Simulation summary

| Compound | Method | Closest Pt contact distance at the base of the step [angstrom] | Bader charge at the step's foot [e] | Absolute Hirshfeld spin magnetic moment at the base of the step [μ_B] |
|---|---|---|---|---|
| adsorbed In monomer at a type-B step (triangular microfacet) on Pt(111) | PBEsol | 2.71 | 0.71 | 0.00 |